Computed values

Cu2CrS4 [I-42m], at 4 GPa | r2SCAN+rVV10 (remark: without LO-TO splitting) | highest Γ-point phonon frequency 489 1/cm
AuH4WNS4 [I-4] | r2SCAN+D3(BJ) | calculated energy gap 1.6 eV
SnCuTa [P6_3/mmc] | PET-OMAD-S (machine-learned potential) | K_0 155 GPa
V2Ta [Cmcm] | PBEsol | density of states within about 0.2 eV of the Fermi energy 1.587 states/eV per atom
BaEuIr2Ge6 [Amm2] | optPBE-vdW | enthalpy of formation -0.6 eV/atom
VCdAg2Te4 [I-42m] | optB86b-vdW+SOC | density of states within about 0.2 eV of the Fermi energy 0.421 states/eV per atom | max. atomic spin moment m_s 1.276 μB | max. abs. orbital moment on a single atom 0.024 μB
ordered In0.5GaAl0.5O3 [R-3] | PBEsol | second-order elastic constant C13 79.92 GPa | second-order elastic constant C33 264.6 GPa | second-order elastic constant C44 66.21 GPa | isotropic Poisson ratio (VRH) 0.278 | longitudinal wave velocity of the polycrystalline aggregate 7.106 km s⁻¹ | S-wave velocity of the polycrystalline material 3.941 km s⁻¹
AlAgSe2 [P-4m2], biaxially strained by +0.75% in the (001) plane | r2SCAN | lowest q = 0 optical phonon frequency ν_opt (minus sign if imaginary) 48.57 1/cm | Tr(κ_L)/3 at 300 K 1.769 W m-1 K-1 | 300 K lattice thermal conductivity (LTC) transverse to the c axis 2.131 W m-1 K-1 | c-axis lattice thermal conductivity at 300 K 1.045 W m-1 K-1 | direction-averaged lattice contribution to the thermal conductivity at 300 K with every element isotopically pure 1.778 W m-1 K-1